Calculated properties

Formula  Space group  System  Theory  Remark  Result
wurtzite gallium nitride  -  (In_{Ga}–v_{N}) defect complex, net spin 1 μB at charge +2 and 0 μB at charge +1  r2SCAN meta-GGA  one charge would lose its carrier to a band; from an extrapolated curve; such barriers missed their lab check, and real ones can be far lower  Marcus electron-capture barrier, q = +2 1.91 eV; ΔEb for h⁺ capture (Marcus), initial charge state +1 0.44 eV
diamond cubic silicon  Fd-3m  (Feᵢ–Hᵢ) defect complex, net spin 3 μB at charge +2 and 2 μB at charge +1, in a metastable form at charge +2  HSE06 hybrid DFT  such barriers missed their lab check, and real ones can be far lower  Marcus electron-capture barrier, q = +2 0.80 eV; classical hole capture barrier at charge +1 from the configuration coordinate diagram 0.01 eV; ΔEb for h⁺ capture (Marcus), initial charge state +1 0.02 eV